DFT results

formula & system & method & remark & barrier for the same area of wall without the defect [eV] \\
\hline
yttrium replacing hafnium paired with a vacancy of oxygen at the 180-degree domain wall on (010) in polar orthorhombic (Pca21) HfO$_{2}$ & Pbca-type DW (tetragonal-mode reversal, no polar-layer shift), charge state +1, complex at (0, 0, 0) and (0.25, -0.25, 0.25) of the nonpolar parent, 3-coordinate O site, 53 Å² of DW per complex, DW migration with O crossing the cation plane & PBEsol on r2SCAN+rVV10 geometries & not checked against measurements & 0.806 \\
lanthanum replacing hafnium paired with a vacancy of oxygen at the 180-degree domain wall on (100) in polar orthorhombic (Pca21) Hf$_{0.5}$Zr$_{0.5}$O$_{2}$ & tetragonal motif retained, polar layers lined up, [001] layered cation order, net defect charge +1 e, frac. coords (0, 0, 0) and (0.25, -0.25, 0.25) in the nonpolar parent, O site (CN 3), 51 Å² of DW per defect, DW migration via O displacement within its own cation tetrahedron & LDA on r2SCAN+rVV10 geometries & not checked against measurements; depends on the cell's width & 0.293 \\